DFT results

NiAl(110) in the CsCl structure with 7.5 × 10^14 F atoms/cm², deposited at random and then annealed, averaged over 2 configurations, surface cell area 93 Å²; PBEsol + Boltzmann transport (remark: the same calculation in r2SCAN missed its lab check on pure metals); diffuseness 1 - p of electron scattering (share of drift momentum lost, 0 if specular): 0.728; added resistivity times thickness per surface of a thick film (averaged over current directions): 10.03 μΩ cm nm; added resistivity times thickness per surface of a thick film (current along [001]): 7.26 μΩ cm nm; added resistivity times thickness per surface of a thick film (current along [1-10]): 12.81 μΩ cm nm
fcc Ir(110) slab with one Cl adsorbate atom per surface supercell, surface cell area 125 Å²; LAK + Boltzmann transport (remark: the same calculation in r2SCAN missed its lab check); diffuseness 1 - p of electron scattering (share of drift momentum lost, 0 if specular): 0.570; added resistivity times thickness per surface of a thick film (averaged over current directions): 4.04 μΩ cm nm; added resistivity times thickness per surface of a thick film (current along [1-10]): 2.95 μΩ cm nm; added resistivity times thickness per surface of a thick film (current along [001]): 5.13 μΩ cm nm; diffuse-scattering cross-section per defect: 10.9 Å²; rise in resistivity times thickness over the clean surface's, scaled to one defect per nm²: 0.77 μΩ cm nm
hcp Ru(10-10) with one adsorbed Ru atom per cell, as-cut d_12 = 0.78 Å, 92 Å² surface cell; PBEsol + Boltzmann transport (remark: the same calculation in r2SCAN missed its lab check); diffuseness 1 - p of electron scattering (share of drift momentum lost, 0 if specular): 0.664; added resistivity times thickness per surface of a thick film (averaged over current directions): 4.50 μΩ cm nm; added resistivity times thickness per surface of a thick film (current along [1-210]): 5.61 μΩ cm nm; added resistivity times thickness per surface of a thick film (current along [0001]): 3.39 μΩ cm nm; diffuse-scattering cross-section per defect: 20.3 Å²; rise in resistivity times thickness over the clean surface's, scaled to one defect per nm²: 1.38 μΩ cm nm
bcc W(110) with one adsorbed O atom per cell, 114 Å² surface cell; LAK + Boltzmann transport (remark: the same calculation in r2SCAN missed its lab check); diffuseness 1 - p of electron scattering (share of drift momentum lost, 0 if specular): 0.235; added resistivity times thickness per surface of a thick film (averaged over current directions): 3.84 μΩ cm nm; added resistivity times thickness per surface of a thick film (current along [001]): 4.82 μΩ cm nm; added resistivity times thickness per surface of a thick film (current along [1-10]): 2.86 μΩ cm nm; diffuse-scattering cross-section per defect: 23.5 Å²; rise in resistivity times thickness over the clean surface's, scaled to one defect per nm²: 3.84 μΩ cm nm